DFT results

| Crystal | System | Theory | Remark | Relative stability of substitutional N (energy above the lowest-energy N state there) [eV] | Energy penalty for interstitial occupancy by N relative to its most stable state there [eV] |
|---|---|---|---|---|---|
| intergranular diffusion of N along the Σ9 (114)[1-10] symmetric tilt boundary in bcc W | - | DFT (PBEsol) | the same calculation in r2SCAN missed its lab check | 1.17 | 0.00 |
| N diffusion along the Σ13 (431)[-111] symmetric tilt grain boundary in bcc Mo | - | RPBE | the same calculation in r2SCAN missed its lab check | 0.61 | 0.00 |
| N diffusion along the Mo(110)/Ta-terminated WC-type TaN(0001) coincidence interface | commensurate 15:14 interface supercell, rotated 0.4°, TaN strained 1.4%/-0.7% | DFT (PBEsol) | the same calculation in r2SCAN missed its lab check; an idealized interface | 2.53 | 0.00 |
| N diffusion along the coincidence interface of Ru(0001) with β-Si3N4(0001) | commensurate 25:3 interface supercell, rotated 30°, Si3N4 strained 2.6%/2.6% | RPBE | the same calculation in r2SCAN missed its lab check; an idealized interface | 1.34 | 0.00 |
| diffusion of nitrogen along the Σ3 (112)[1-10] symmetrical tilt grain boundary in face-centered cubic iridium | - | r2SCAN meta-GGA | this method missed its lab check | 0.66 | 0.00 |